Calculated properties

Crystal & Symmetry & Case & Functional & Remark & Result \\
\hline
Sn2S3Se & Pm & - & r2SCAN+rVV10 & - & average volume per atom 23.9 Å³ per atom \\
Zr$_{2}$AlC & R3m, no. 160 & at the lattice parameters of Ti$_{2}$AlC & hybrid DFT (HSE06) & - & lowest zone-center optical phonon frequency (negative if imaginary) 223.9 cm^-1 \\
Na2AgTlBr3Cl3 & P1 & - & hybrid DFT (HSE06) & doubtful: the cell may not be fully relaxed & calculated min. direct gap 1.525 eV \\
Ag$_{8}$CuNi & Cmmm, no. 65 & - & DFT (r2SCAN) & - & unit-cell edge length a 4.047 Å; b 19.57 Å; lattice constant c 4.032 Å; mass density 10.24 g/cm3; nearest-neighbor distance averaged over all atoms 2.741 Å; shortest Cu–neighbor distance in the first coordination shell 2.666 Å \\
ordered CsPbICl$_{1.5}$Br$_{0.5}$ & Amm2, no. 38 & applied [100]–[001] shear of +3.6% & DFT (r2SCAN) & - & lowest zone-center optical phonon frequency (negative if imaginary) 11.71 cm^-1 \\
TaAgGa & P4/nmm, no. 129 & at the lattice parameters of VAgGa & DFT (PBEsol) & - & ρ × λ parallel to the c axis 47.33 10⁻¹⁶ Ω m² \\
Y$_{4}$S$_{2}$TeSeH$_{4}$ & C2/m, no. 12 & - & DD-r2SCANH & - & calculated min. direct gap 2.991 eV \\
Bi2SiO5 & Cmc21 & - & HISS & - & calculated min. direct gap 4.630 eV \\